DFT results

r2SCAN+rVV10 run on clean tungsten (110) surface, reaction Hf(NEtMe)4 → C12H31HfN4* + H* (by C-H scission; Hf(NEtMe)4 = tetrakis(ethylmethylamido)hafnium) at a full inhibitor layer of trimethoxy(propyl)silane (bound by Si(nPr)(OMe)3 → SiC5H13O2* + CH2O* + ½ H2; 2.0 per nm²), simulation cell cross-section 1.48 nm² (remark: an unconfirmed saddle; the inhibitors move aside, over an unknown barrier) finished: Bader charge on the reacting W atom in the transition state = 0.33 e, Bader charge on the reacting C atom in the transition state = 0.49 e, Bader charge on the reacting H atom in the transition state = -0.29 e